1. (001) Ni8Al surface in I4/mmm, t_film = 5.2 Å: HSE (remark: doubtful: the run may have ended in a false, metastable or unconverged electronic or spin state) net spin moment 0.74 Bohr magnetons per atom